Computed values

| compound | symmetry | case | functional | remark | calculated E_g [eV] | experimental value |
|---|---|---|---|---|---|---|
| GaAl2P3 | I-4m2 | (100) in-plane biaxial strain of +1% | GW (G0W0@PBEsol) | - | 2.19 | - |
| η-AuSn4 | Ccce | - | PBE+rVV10L | - | 0.00 | - |
| Ge3Si | P-4m2 | - | HSE06@PBE | - | 0.86 | - |
| Li2CoTiO4 | P2/m | - | DFT (PBE) | doubtful: so small a gap may close between the k-points | 0.06 | - |
| Ruddlesden-Popper Sr2ZrO4 | I4/mmm | -3% biaxial strain in the (001) plane | DFT (r2SCAN) | - | 4.08 | - |
| β-MgCl2 | P-3m1 | (0001) in-plane biaxial strain of +1.5% | GW (G0W0@PBE) | - | 7.91 | unstrained MgCl2 (R-3m): band gap 9.2 eV |
| PtPdSi2 | Pmn21 | +3% [010] uniaxial strain | DFT (r2SCAN) | - | 0.00 | - |
| CsY2CAs | P4mm | (001) in-plane biaxial strain of +0.5% | revTPSS | - | 0.44 | - |